When the (100) surface of Na2TlPO4 [I-42m] (11.2 Å film) is calculated with HISS+SOC, the electron affinity (EA) is 3.01 eV.

When an atomically thin sheet of As2SSe2 [No. 166] (3-layer) is calculated with PBEsol+D3(BJ), the electron affinity (EA) is 4.60 eV.

We ran r²SCAN+D4 on an atomically thin sheet of UB2O6 [No. 15] (thickness 1 layer) and found that its electron affinity (EA) is 5.35 eV.

We ran WC on MgCd2ZnS4(11-20) [No. 160] (4.0 Å slab) and found that its electron affinity (EA) is 3.60 eV.

When a sheet of SnHgSe2 [R3m] (2 layers) is calculated with rVV10 (remark: doubtful), the electron affinity (EA) is 4.53 eV.

We ran DFT-HSE06 on Cd3HgSeTe3(010) [No. 8] (6.8 Å slab) and found that its electron affinity (EA) is 3.80 eV.

We ran DFT-r2SCAN on an atomically thin sheet of V2O5 [No. 12] (thickness 1 layer) and found that its electron affinity (EA) is 6.72 eV. Experiment gives V2O5 (Pmmn) an electron affinity of 6.46 eV.

When AgFeO2(001) [No. 15] (5.0 Å slab) is calculated with DFT-HSE06 (remark: doubtful), the electron affinity (EA) is 3.95 eV.